Simulation summary

O9Te4 (space group R-3)
functional: r2SCAN+rVV10
average electron effective mass: 1.10 mₑ

C13H11CdNO7 (space group P-1)
functional: r2SCAN+rVV10
average electron effective mass: 9.60 mₑ

ordered Sn0.875Ge0.125O2 (space group Immm)
functional: r²SCAN
average electron effective mass: 0.23 mₑ

BiCs5O (space group Immm)
functional: r2SCAN+rVV10
average electron effective mass: 0.22 mₑ

FrCoO2 (space group Cmcm)
functional: r2SCAN+U
average electron effective mass: 1.90 mₑ

B2S5Tl2 (space group Cmcm)
functional: r2SCAN+rVV10
average electron effective mass: 1.20 mₑ

Ag5Ba2GdSe6 (space group C2/m)
functional: r2SCAN+rVV10
average electron effective mass: 0.76 mₑ

Ba3Ca(CN2)N2 (space group Pnma)
functional: r²SCAN
average electron effective mass: 0.95 mₑ

NaNF (space group P21/c)
functional: r²SCAN
average electron effective mass: 3.50 mₑ

Cs3RbCo2Br8 (space group P-3m1)
functional: r2SCAN+U+rVV10
average electron effective mass: 34.00 mₑ

Cs3Er2NpS6 (space group C2/m)
functional: r2SCAN+rVV10
average electron effective mass: 0.50 mₑ

CaLa4O13Si3 (space group P63)
functional: r²SCAN
average electron effective mass: 4.90 mₑ

Na5O6Tc (space group C2/m)
functional: r²SCAN
average electron effective mass: 2.10 mₑ

CeNaSTe (space group R3m)
functional: r2SCAN+rVV10
average electron effective mass: 19.00 mₑ

Cs2RbAg3Sb2 (space group R-3m)
functional: r2SCAN+rVV10
average electron effective mass: 0.43 mₑ

Ba3MnS5 (space group I4/mcm)
functional: r2SCAN+rVV10
average electron effective mass: 3.00 mₑ